First-principles data

Q: What does DFT (r2SCAN) give for N_i migration in hexagonal V2AlC (P63/mmc) (highest saddle point for diffusion in the (001) plane, N coordinated by 2 Al and 1 V)?
A: The shortest N-Al interatomic distance is 1.84 Å, the shortest N-V interatomic distance is 1.88 Å, the distance from N to the nearest ideal Al lattice site is 1.55 Å and the jump length λ of the nitrogen atom is 1.90 Å.